DFT results

At the DFT (r2SCAN) level, Cd2TaNbO6 (space group Ima2) shows a volumetric mass density of 6.58 g cm⁻³, an E_hull (compound itself excluded from the hull) of 79 meV per atom and a crystal binding energy relative to isolated atoms of 5.69 eV per atom.
According to r2SCAN+rVV10, TlBi (space group P6̄m2) has a volumetric mass density of 11.11 g cm⁻³, an E_hull (compound itself excluded from the hull) of 25 meV per atom, a crystal binding energy relative to isolated atoms of 2.45 eV per atom and a N(EF) of 0.47 per eV per atom.
According to DFT-PBEsol, YAuH2 (space group P4/nmm) has a volumetric mass density of 9.82 g cm⁻³, an E_hull (compound itself excluded from the hull) of 76 meV per atom and a N(EF) of 0.43 per eV per atom.
At the r2SCAN+D4 level, Hf₃TeSe₅ (space group P31m) shows a volumetric mass density of 7.23 g cm⁻³ and an E_hull (compound itself excluded from the hull) of 6 meV per atom.
At the r2SCAN+rVV10 level, Be₃SiAs₂Te₂ (space group I4̄2d) shows a volumetric mass density of 4.67 g cm⁻³, an E_hull (compound itself excluded from the hull) of 20 meV per atom and a crystal binding energy relative to isolated atoms of 3.81 eV per atom.
At the r2SCAN+U level, MgV₂O₆ (space group C2/c) shows a volumetric mass density of 2.59 g cm⁻³.
According to DFT (r2SCAN), NaLiSi₂ (space group C2/c) has a volumetric mass density of 1.68 g cm⁻³, an E_hull (compound itself excluded from the hull) of 31 meV per atom and a crystal binding energy relative to isolated atoms of 3.11 eV per atom.
At the r2SCAN+rVV10 level, Ru₂ZrGe (space group Fm3̄m) shows a volumetric mass density of 10.07 g cm⁻³, an E_hull (compound itself excluded from the hull) of -22 meV per atom and a crystal binding energy relative to isolated atoms of 6.53 eV per atom.
According to DFT (r2SCAN), CsGeBi (space group Pnma) has a volumetric mass density of 5.22 g cm⁻³, an E_hull (compound itself excluded from the hull) of 55 meV per atom and a crystal binding energy relative to isolated atoms of 2.58 eV per atom.
At the r2SCAN+rVV10 level, PbLuMn₂Te₈ (space group Amm2) shows a volumetric mass density of 6.52 g cm⁻³, an E_hull (compound itself excluded from the hull) of 102 meV per atom, a crystal binding energy relative to isolated atoms of 3.39 eV per atom and a N(EF) of 0.32 per eV per atom.
At the r2SCAN+rVV10 level, HgTaS₂ (space group P6̄m2) shows a volumetric mass density of 8.62 g cm⁻³, an E_hull (compound itself excluded from the hull) of 34 meV per atom, a crystal binding energy relative to isolated atoms of 4.70 eV per atom and a N(EF) of 0.48 per eV per atom.
At the DFT (r2SCAN) level, PbMnTaO₅ (space group Pbam) shows a volumetric mass density of 8.15 g cm⁻³, an E_hull (compound itself excluded from the hull) of 73 meV per atom and a crystal binding energy relative to isolated atoms of 5.84 eV per atom.